With PBEsol, we obtain for Cr7W [P2/m] a mean bond length between the Cr site and its 8 nearest neighbours of 2.480 angstrom.